Computed values

According to optB88-vdW//rev-vdW-DF2, dissociation of adsorbed CH3CH(CH2)NCHCHNCH(CH3)CH3 into adsorbed CH3CH(CH3)NCHCHNC(CH2)CH3 and an adsorbed H atom on Ni-terminated δ-Ni2Si(100) (axes b < a < c) (remark: not checked against measurements) has a reaction energy (each species adsorbed separately) of -0.23 eV. At the r2SCAN + T-matrix and Boltzmann transport level, interstitial O in C [Fd-3m] (neutral) (remark: this method missed its lab check; rough, as an atom is too loosely held to be harmonic) shows a threshold defect concentration (lowering the lattice thermal conductivity at 300 K by 10%) of 3.8e+18 cm⁻³ and a threshold defect concentration (lowering the lattice thermal conductivity at 300 K by 50%) of 5.6e+19 cm⁻³. According to r²SCAN, a P–N defect pair (P_Si–N_O) in HfSiO4 (hafnium orthosilicate) [I4_1/amd] (charge -2, Cs symmetry, local vibrational mode: the 3rd highest of 3, in a phonon gap) has a share of the mode's kinetic energy (on an O 2.54 Å from the defect's N) of 0.49, a share of the mode's kinetic energy (on the defect's N) of 0.33, a share of the mode's kinetic energy (on the defect's P) of 0.04 and an angle of the motion from the c axis (for the defect's N) of 89 degrees. At the HSE06 on r2SCAN geometries level, an O atom (bonded to 2 In, 1 Ga and 1 Zn; 3.20 Å from the defect) at an O vacancy holding one H (charge +1; as H on metal; the missing O was bonded to 1 Ga and 2 Zn; nearest metals Ga at 1.5 Å, Zn at 2.0 Å, Zn at 2.6 Å, Ga at 2.9 Å and Ga at 2.9 Å) in amorphous InGaZnO4 (cooled at 3 K/ps) (remark: such values missed their lab check; a learned potential made the glass; includes a lasting rearrangement of the glass) shows a quadrupole coupling C_Q of ¹⁷O of 2.13 MHz. At the r2SCAN+rVV10 level, a Si dangling bond (backed by three Si, a centre of the Pb family) near the interface of SiO2 on Si(110) (0.9 Å into the Si from interface 1, total charge 0, reaction: Si• + NH3 → Si-NH2 + H) (remark: one path at one site in one model; the released atom ends up bonded, not free; an end point may not be fully relaxed; the path dips below its start; not checked against measurements) shows a reaction energy (final less initial state) of 0.23 eV. According to ωB97M-V, the gas-phase reaction Ti(NHMe)4 → TiH(NHMe)3 + HN=CH2 (remark: not checked against measurements; the saddle lies below the separated products) has an activation enthalpy at 298 K (one step) of 182.6 kJ/mol, a Gibbs energy of activation at 298 K and 1 bar (one step) of 191 kJ/mol, a Gibbs energy of activation at 500 K and 1 bar (one step) of 194 kJ/mol, a Gibbs energy of activation at 700 K and 1 bar (one step) of 198 kJ/mol and an activation entropy at 298 K and 1 bar (one step) of -26 J/(mol K). According to HSE06 on r2SCAN geometries, an In atom (bonded to 6 O; 2.63 Å from the defect) at interstitial H (charge -1; as a hydroxyl; nearest metals Ga at 2.3 Å, In at 2.4 Å, Ga at 2.6 Å, Zn at 2.6 Å and In at 2.6 Å) in amorphous In-Ga-Zn-O (In:Ga:Zn = 1:2:1) (remark: such values missed their lab check, which had only other elements; a learned potential made the glass; metals trap two of the electrons, and in HSE06 such forms are almost never as stable as charge +1; includes a lasting rearrangement of the glass) has a quadrupole coupling C_Q of ¹¹⁵In of 126 MHz. At the ωB97X-D3(BJ) level, gaseous SiH2(py)⁻ (doublet, anion of: dihydrido(pyridine)silicon) shows a Hirshfeld charge on the Si atom of -0.20 e, a Hirshfeld charge on each lone H on the central Si of -0.15 e, a Hirshfeld charge on the pyridine ligand of -0.49 e, a Hirshfeld spin population on the Si atom of 0.02, a Hirshfeld spin population on each lone H on the central Si of 0.01 and a Hirshfeld spin population on the pyridine ligand of 0.97. According to DD-r2SCAN, Ge on Si's site next to a vacancy of Si in diamond cubic Si [Fd-3m] (net spin 0 μB at charge +2 and 1 μB at charge +1) has a transition level above valence band (+2/+1) of 0.03 eV and a transition level below conduction band (+2/+1) of 1.12 eV. According to r2SCAN on r2SCAN+rVV10 geometries, a freestanding (111)-oriented nonpolar Pbcn HfO2 thin film with a thickness of 5 cation layers (indexed on a 4.9 × 5.7 × 5.2 Å cell, with 2 × (O replaced by 2 F) on each face per 48 Å² cell) (remark: not checked against measurements) has a surface energy (mean of both faces, relative to the crystal and free HF and H2O at 0 K) of -0.23 J/m², an energy relative to the bulk monoclinic (P21/c) phase and free HF and H2O at 0 K of 22.1 meV per cation, an energy of the crystal that it was cut from relative to the bulk monoclinic (P21/c) phase of 92.7 meV per cation, an energy change from the bare film (per O replaced by 2 F, taking up HF and giving off H2O, negative if favorable) of -2.587 eV and a magnitude of the difference between its faces' vacuum levels of 0.00 eV. According to r2SCAN+rVV10, the reaction [C2H3O2]* + Ru(C6H6)(chd) → [C2H3O2]Ru(C6H6)* + chd (Ru(C6H6)(chd) = (benzene)(1,3-cyclohexadiene)ruthenium) at a full inhibitor layer of acetic acid (bound by AcOH → C2H3O2* + ½ H2; 5.6 per nm²), less one molecule per cell, on clean TiN(100) (1.78 nm² cell) (remark: not checked against measurements; from a constrained structure, not a true saddle; its electronic state is in doubt) has a transition-state energy (relative to the separated reactants) of 3.19 eV and an activation barrier (from the adsorbed state) of 4.32 eV. At the r2SCAN-D4//ωB97X-D3(BJ) level, the gas-phase dissociative ionization e⁻ + Et2S2 → CH3CH2SSCH2CH2⁺ (rearranged) + H + 2 e⁻ (parent molecule: diethyl disulfide) (remark: not checked against measurements) shows a thermochemical threshold energy at 0 K of 10.26 eV. At the transition-state theory with Eckart tunneling on PW6B95-D3(BJ)//ωB97X-D3(BJ) level, the gas-phase reaction MoOF4 + B(OH)(OSiH3)2 → MoO(OB(OSiH3)2)F3 + HF (second reactant: a molecular model of boron's hydroxyl; surface modeled: silica) (remark: not checked against measurements) shows a log10 of the rate constant in cm³ molecule⁻¹ s⁻¹ (100 °C, high-pressure limit) of -19.2, a log10 of the rate constant in cm³ molecule⁻¹ s⁻¹ (200 °C, high-pressure limit) of -18.3, a log10 of the rate constant in cm³ molecule⁻¹ s⁻¹ (300 °C, high-pressure limit) of -17.7 and a log10 of the rate constant in cm³ molecule⁻¹ s⁻¹ (400 °C, high-pressure limit) of -17.3. At the r2SCAN on r2SCAN+rVV10 geometries level, a surface Ir atom (bonded to H and 9 Ir, and to Si of the adsorbate; 0.2 Å above the adsorbate-free surface's top heavy atom) beside reacted SiH2 (split into SiH (on Ir) and H (on Ir)) on bare Ir(111) (coverage 0.98 per nm²) (remark: other products may be lower) shows a Bader charge of Ir (ground state) of -0.37 e and a Bader charge of Ir (with the core hole, counting its charge) of -0.49 e. At the rev-vdW-DF2 level, SiHI2 surface species on a NiSi2(111) slab with silicon termination (remark: this method missed its lab check) shows a formation energy (against HI(g), SiH4(g) and H2(g)) of -2.48 eV. According to ωB97M-V//ωB97X-D3(BJ), the gas-phase dissociative electron attachment e⁻ + Si(allyl)Me3 → SiMe3 + allyl⁻ (remark: not checked against measurements) has a thermochemical threshold energy at 0 K of 2.86 eV.